- Ag2In2TeS3 [C2], at T = 300 K: r2SCAN+rVV10 50% thermal conductivity accumulation frequency at 100 nm grain size 34 1/cm, 90% thermal conductivity accumulation frequency at 100 nm grain size 90 1/cm
- ferric titanate [Cmcm], at T = 600 K: r2SCAN+U 50% thermal conductivity accumulation frequency at 100 nm grain size 92 1/cm, 90% thermal conductivity accumulation frequency at 100 nm grain size 315 1/cm